Simulation summary

Calculations on monoclinic Sc4Hf4Zr intermetallic (C2/m) with r2SCAN meta-GGA yield an electrons per atom (filled shells, Sc 3d) of 1.8, a band centre from the Fermi level (filled shells, Sc 3d) of -0.97 eV, an electrons per atom (filled shells, Hf 5d) of 3.1, a band centre from the Fermi level (filled shells, Hf 5d) of -1.26 eV, an electrons per atom (filled shells, Zr 4d) of 3.1 and a band centre from the Fermi level (filled shells, Zr 4d) of -1.46 eV. Calculations on tetragonal barium gallium tin germanide (Ba2Ga4SnGe3) (P-4m2) with r2SCAN meta-GGA yield an electrons per atom (filled shells, Ba 5p) of 5.9, a band centre from the Fermi level (filled shells, Ba 5p) of -14.24 eV, an electrons per atom (filled shells, Ga 4s) of 1.3, a band centre from the Fermi level (filled shells, Ga 4s) of -6.43 eV, an electrons per atom (filled shells, Ga 4p) of 2.1 and a band centre from the Fermi level (filled shells, Ga 4p) of -3.98 eV. Calculations on orthorhombic Ba6ZnIn5 intermetallic (Cmmm) with r2SCAN meta-GGA yield an electrons per atom (filled shells, In 5p) of 2.7 and a band centre from the Fermi level (filled shells, In 5p) of -0.96 eV. With r2SCAN meta-GGA, we obtain for Th5Sn3 (P63/mcm) an electrons per atom (filled shells, Sn 5p) of 2.7 and a band centre from the Fermi level (filled shells, Sn 5p) of -2.06 eV. With r2SCAN meta-GGA, we obtain for La3InO6 (Cmc21) an electrons per atom (filled shells, In 5p) of 0.7, a band centre from the valence band top (filled shells, In 5p) of -2.22 eV, an electrons per atom (filled shells, O 2p) of 4.8 and a band centre from the valence band top (filled shells, O 2p) of -1.24 eV. With r2SCAN meta-GGA, we obtain for SrYIn6 (P4/mmm) an electrons per atom (filled shells, Y 4d) of 2.3, a band centre from the Fermi level (filled shells, Y 4d) of -2.14 eV, an electrons per atom (filled shells, In 5s) of 1.2, a band centre from the Fermi level (filled shells, In 5s) of -5.20 eV, an electrons per atom (filled shells, In 5p) of 2.0 and a band centre from the Fermi level (filled shells, In 5p) of -2.71 eV. Calculations on hexagonal magnesium iridium palladium silicide (Mg4IrPdSi2) (P-6m2) with r2SCAN meta-GGA yield an electrons per atom (filled shells, Ir 5d) of 8.4, a band centre from the Fermi level (filled shells, Ir 5d) of -3.31 eV, an electrons per atom (filled shells, Pd 4d) of 9.4, a band centre from the Fermi level (filled shells, Pd 4d) of -4.44 eV, an electrons per atom (filled shells, Si 3p) of 3.6 and a band centre from the Fermi level (filled shells, Si 3p) of -3.67 eV. With r2SCAN meta-GGA, we obtain for orthorhombic lead protactinium sulfide (Pb2Pa2S7) (Imm2) an electrons per atom (filled shells, Pb 6s) of 1.9, a band centre from the valence band top (filled shells, Pb 6s) of -7.03 eV, an electrons per atom (filled shells, Pb 6p) of 1.5, an electrons per atom (filled shells, Pa 6d) of 2.6, an electrons per atom (filled shells, Pa 5f) of 1.6 and a band centre from the valence band top (filled shells, Pa 5f) of -1.89 eV.